{"compound": "Ir2SiTi", "space_group": "Cmcm, #63", "method": "DFT (r2SCAN)", "V_zz at the Ir nucleus [×10²¹ V/m²]": -10.2, "quadrupole asymmetry parameter for iridium": 0.93, "size of the Ir NMR quadrupolar coupling C_Q [MHz]": 200, "frequency of the uppermost Ir NQR line [MHz]": 114}
{"compound": "Ir2NbNi", "space_group": "P4/mmm, #123", "method": "DFT (r2SCAN)", "V_zz at the Ir nucleus [×10²¹ V/m²]": 13.7, "quadrupole asymmetry parameter for iridium": 0.17, "size of the Ir NMR quadrupolar coupling C_Q [MHz]": 270, "frequency of the uppermost Ir NQR line [MHz]": 135}
{"compound": "Ag2Pd5Pt2", "space_group": "P-1, #2", "method": "DFT (r2SCAN)", "V_zz at the Pt nucleus [×10²¹ V/m²]": -3.68, "quadrupole asymmetry parameter for platinum": 0.20}
{"compound": "CsHg2MnCl8", "space_group": "P-1", "method": "r2SCAN+U+rVV10", "V_zz at the Hg nucleus [×10²¹ V/m²]": -53.8, "quadrupole asymmetry parameter for mercury": 0.17}
{"compound": "AgAuLa2Si2", "space_group": "P-6m2, #187", "method": "DFT (r2SCAN)", "V_zz at the Au nucleus [×10²¹ V/m²]": 48.4, "quadrupole asymmetry parameter for gold": 0.00, "size of the Au NMR quadrupolar coupling C_Q [MHz]": 640, "frequency of the uppermost Au NQR line [MHz]": 320}
{"compound": "AgNiSr3", "space_group": "C2/m, #12", "method": "DFT (r2SCAN)", "V_zz at the Ni nucleus [×10²¹ V/m²]": -2.48, "quadrupole asymmetry parameter for nickel": 0.15, "size of the Ni NMR quadrupolar coupling C_Q [MHz]": 9.70, "frequency of the uppermost Ni NQR line [MHz]": 4.87}
{"compound": "CaMg2Pt2", "space_group": "I4/mmm, #139", "method": "DFT (r2SCAN)", "V_zz at the Pt nucleus [×10²¹ V/m²]": -17.6, "quadrupole asymmetry parameter for platinum": 0.00}
{"compound": "AuGa4La2Ni3", "space_group": "P-4m2, #115", "method": "DFT (r2SCAN)", "V_zz at the Au nucleus [×10²¹ V/m²]": 5.03, "quadrupole asymmetry parameter for gold": 0.00}
{"compound": "AuCuZr2", "space_group": "P4mm, #99", "method": "DFT (r2SCAN)", "V_zz at the Au nucleus [×10²¹ V/m²]": -13.3, "quadrupole asymmetry parameter for gold": 0.00}
{"compound": "LaPdAu", "space_group": "Cmcm", "method": "DFT (r2SCAN)", "V_zz at the La nucleus [×10²¹ V/m²]": 0.68, "quadrupole asymmetry parameter for lanthanum": 0.94, "size of the La NMR quadrupolar coupling C_Q [MHz]": 3.37, "frequency of the uppermost La NQR line [MHz]": 0.654}
{"compound": "Ni2PtAu", "space_group": "Pmmm", "method": "DFT (r2SCAN)", "V_zz at the Au nucleus [×10²¹ V/m²]": 11.5, "quadrupole asymmetry parameter for gold": 0.89, "size of the Au NMR quadrupolar coupling C_Q [MHz]": 152, "frequency of the uppermost Au NQR line [MHz]": 85.5}
{"compound": "La5Pt2Sn", "space_group": "I4/mcm", "method": "DFT (r2SCAN)", "V_zz at the Pt nucleus [×10²¹ V/m²]": -8.28, "quadrupole asymmetry parameter for platinum": 0.67}